{"formula": "BaAsBS₄", "sg": "C2/m, monoclinic", "xc": "HSE06", "average of the 3 shortest interatomic distances from the As site [angstrom]": 2.286}